DFT results

| Formula | System | Method | Remark | Binding energy offset of the hafnium 4f7/2 photoemission peak from the substrate's own peak [eV] |
|---|---|---|---|---|
| clean monoclinic HfO2(001) slab | surface Hf atom (bonded to 6 O; 0.8 Å below the adsorbate-free surface's top heavy atom) beside intact adsorbed pyridine, adsorbed at a surface density of 0.95 × 10¹⁴ per cm² | PBEsol ΔSCF on r2SCAN+rVV10 geometries | its lab check passed, but had no case like this; the surface is metastable, as it has a lower form; a bond of the surface opens; less sure for a transition metal in a compound | -0.17 |